DFT results

r²SCAN predicts that RhPt [Pmmn] has a unscreened plasma energy of free electrons of 7.70 eV, a least unscreened plasma energy over polarisations of 7.27 eV, a plasmonic quality −ε1/ε2 at 633 nm of 1.2, a sunlight absorbed by an opaque piece of 17 %, a daylight through a 10 nm film of 13 % and a width of hyperbolic range of 0.00 eV.
r²SCAN gives Pr₂WC₂ [P4₂/mnm] a unscreened plasma energy of free electrons of 2.38 eV, a least unscreened plasma energy over polarisations of 1.48 eV, a sunlight absorbed by an opaque piece of 49 %, a daylight through a 10 nm film of 31 % and a mean interband ε2 from 800 to 2500 nm of 32.
r²SCAN predicts that V2N [Pbcn] has a unscreened plasma energy of free electrons of 3.60 eV, a least unscreened plasma energy over polarisations of 2.91 eV, a lowest plasmon of 14.50 eV, a sunlight absorbed by an opaque piece of 40 %, a daylight through a 10 nm film of 17 % and a width of hyperbolic range of 0.00 eV.
r²SCAN+rVV10 predicts that AgMgSnSe4 [Imma] has a unscreened plasma energy of free electrons of 2.27 eV, a least unscreened plasma energy over polarisations of 1.36 eV, a lowest plasmon of 16.48 eV, a sunlight absorbed by an opaque piece of 70 %, a daylight through a 10 nm film of 71 % and a width of hyperbolic range of 0.00 eV.
r²SCAN gives ScTaFeRu [F4̄3m] a unscreened plasma energy of free electrons of 2.22 eV, a lowest plasmon of 13.18 eV, a sunlight absorbed by an opaque piece of 45 %, a daylight through a 10 nm film of 17 % and a mean interband ε2 from 800 to 2500 nm of 39.
r²SCAN predicts that AgAu₇In₂Sn₂ [I4/mmm] has a unscreened plasma energy of free electrons of 5.30 eV, a least unscreened plasma energy over polarisations of 3.55 eV, a lowest plasmon of 9.69 eV, a plasmonic quality −ε1/ε2 at 633 nm of 1.7, a sunlight absorbed by an opaque piece of 20 % and a daylight through a 10 nm film of 26 %.
r²SCAN+U predicts that Ba2FeSnO6 [Fm-3m] has a unscreened plasma energy of free electrons of 1.73 eV, a lowest plasmon of 1.89 eV, a width of clear window above plasmon of 0.00 eV, a sunlight absorbed by an opaque piece of 73 %, a daylight through a 10 nm film of 94 % and a mean interband ε2 from 800 to 2500 nm of 8.3.
r²SCAN gives SrNiGe₃ [I4mm] a unscreened plasma energy of free electrons of 4.80 eV, a least unscreened plasma energy over polarisations of 4.07 eV, a lowest plasmon of 15.05 eV, a sunlight absorbed by an opaque piece of 41 %, a daylight through a 10 nm film of 21 % and a width of hyperbolic range of 0.00 eV.
r²SCAN predicts that Hf₆C₅ [C2/m] has a unscreened plasma energy of free electrons of 3.82 eV, a least unscreened plasma energy over polarisations of 3.42 eV, a lowest plasmon of 21.14 eV, a sunlight absorbed by an opaque piece of 54 %, a daylight through a 10 nm film of 30 % and a width of hyperbolic range of 0.00 eV.
r²SCAN predicts that Zr₃Co [Cmcm] has a unscreened plasma energy of free electrons of 2.08 eV, a least unscreened plasma energy over polarisations of 1.63 eV, a lowest plasmon of 16.25 eV, a plasmonic quality −ε1/ε2 at 633 nm of 0.03, a sunlight absorbed by an opaque piece of 39 % and a daylight through a 10 nm film of 18 %.
r²SCAN gives Sc₃OsC₄ [Immm] a unscreened plasma energy of free electrons of 3.51 eV, a least unscreened plasma energy over polarisations of 1.92 eV, a lowest plasmon of 14.28 eV, a sunlight absorbed by an opaque piece of 54 %, a daylight through a 10 nm film of 30 % and a width of hyperbolic range of 0.36 eV.
r²SCAN gives La₅Mg [P4/mmm] a unscreened plasma energy of free electrons of 2.97 eV, a least unscreened plasma energy over polarisations of 2.25 eV, a lowest plasmon of 9.76 eV, a plasmonic quality −ε1/ε2 at 633 nm of 0.40, a sunlight absorbed by an opaque piece of 35 % and a daylight through a 10 nm film of 22 %.
r²SCAN predicts that Hf₅NbRh₄ [P4/mmm] has a unscreened plasma energy of free electrons of 4.65 eV, a least unscreened plasma energy over polarisations of 2.19 eV, a lowest plasmon of 12.61 eV, a plasmonic quality −ε1/ε2 at 633 nm of 0.38, a sunlight absorbed by an opaque piece of 38 % and a daylight through a 10 nm film of 34 %.
r²SCAN gives Ta2Nb5Pd2 [P-1] a unscreened plasma energy of free electrons of 4.16 eV, a least unscreened plasma energy over polarisations of 3.83 eV, a lowest plasmon of 13.01 eV, a plasmonic quality −ε1/ε2 at 633 nm of 0.36, a sunlight absorbed by an opaque piece of 32 % and a daylight through a 10 nm film of 18 %.
r²SCAN gives Li2MgTl [Fm-3m] a unscreened plasma energy of free electrons of 6.78 eV, a lowest plasmon of 10.56 eV, a sunlight absorbed by an opaque piece of 29 %, a daylight through a 10 nm film of 13 % and a mean interband ε2 from 800 to 2500 nm of 15.
r²SCAN predicts that KGa [Pnma] has a unscreened plasma energy of free electrons of 2.33 eV, a least unscreened plasma energy over polarisations of 0.70 eV, a lowest plasmon of 1.52 eV, a width of clear window above plasmon of 0.00 eV, a sunlight absorbed by an opaque piece of 61 % and a daylight through a 10 nm film of 37 %.